Simulation summary

| formula | system | functional | remark | result |
|---|---|---|---|---|
| Si–N bond cleavage by aqueous OH⁻ in the silicon nitride cluster model Si(OH)$_{3}$-NHSiH$_{3}$ | associative attack at 1 molar etchant, with 4 more water molecules included explicitly | ωB97M-V/C-PCM//B3LYP-D4 | this method missed its lab check; ωB97M-V's Si-N barriers are far below those from measured etch rates | largest free energy barrier at 25 °C measured from the reactants or any preceding minimum 61.0 kJ mol⁻¹; log10 of the reaction rate per bond in 1/s from the Eyring equation at 25 °C with 1 M etchant 2.1 |
| Si–H bond of the SiGe model cluster SiH$_{2}$(GeH$_{3}$)–H oxidized by aqueous CH3C(O)OOH in the presence of HF | extra explicit H2O: 3, etchant: 1 M and preassociated, oxidation: multistep | PBE0-D3(BJ)/SMD//B3LYP-D4 | this method missed its lab check | largest free energy barrier at 25 °C measured from the reactants or any preceding minimum 121.3 kJ mol⁻¹; log10 k (Eyring, per bond, k in s⁻¹, 25 °C, 1 M preassociated etchant) -8.5 |